DFT results

r²SCAN predicts that tetragonal Ge4LiOs [I4/mcm] has a V/N of 15.9 A^3/atom. r²SCAN gives orthorhombic CaO5Ti2 [Pmmn] a lattice thermal conductivity along the a axis at 300 K from the Boltzmann transport equation with r2SCAN of 8.70 W/mK, a lattice contribution to the thermal conductivity along b at 300 K (Boltzmann transport, r2SCAN meta-GGA) of 4.92 W/mK, a lattice thermal conductivity κL in the c direction at 300 K from the phonon BTE with the r2SCAN functional of 4.40 W/mK, a Λ50 at 300 K (phonon BTE, r2SCAN) of 11.5 nm, an isotropic average of the lattice thermal conductivity tensor at 300 K without isotopic disorder (phonon Boltzmann equation, r2SCAN meta-GGA) of 6.05 W/mK and a four-phonon (4ph) share of scattering among the phonons responsible for heat transport at 300 K from the Peierls–Boltzmann equation in r2SCAN of 6.9 %. r²SCAN gives tetragonal AlTaZn2 [P4/mmm] a shear modulus of 95 GPa and a tensile modulus of 234 GPa. r²SCAN predicts that Hf4BN3 [C2/m] has a theoretical density of 13.08 g/cm3, a formation energy ΔEcp relative to the most competing phases of 19 meV atom⁻¹, an E_coh of 7.40 eV/atom and a DOS at EF of 0.23 per eV per atom. rev-vdW-DF2 predicts that monoclinic CsN2P [C2/c] has a magnetic moment of 0.00 μB/atom. HSEsol predicts that trigonal As3O8Tl [P-3] has a magnetic moment of 0.00 μB/atom. r²SCAN predicts that orthorhombic Hf2OZr [Cmmm] has a shear modulus of 90 GPa and a tensile modulus of 225 GPa. PBEsol predicts that orthorhombic GaSY2 [Cmcm] (temperature: 300) (remark: without scattering by electrons; metallic, and in good metals electrons carry most of the heat; the lattice part leaves out scattering by electrons, so may be too high) has a lattice thermal conductivity along the most conductive direction at 300 K from the Boltzmann transport equation with PBEsol of 15.08 W/mK, a directionally averaged isotopically pure lattice thermal conductivity κ_lat at 300 K from the Boltzmann transport equation with the PBEsol functional of 11.16 W/mK, an a-axis lattice thermal conductivity at 300 K (BTE, PBEsol) of 12.21 W/mK, a lattice thermal conductivity along the b axis at 300 K from the Boltzmann transport equation with PBEsol of 5.82 W/mK and a PBEsol phonon thermal conductivity in the c direction at 300 K from the Boltzmann transport equation of 15.08 W/mK.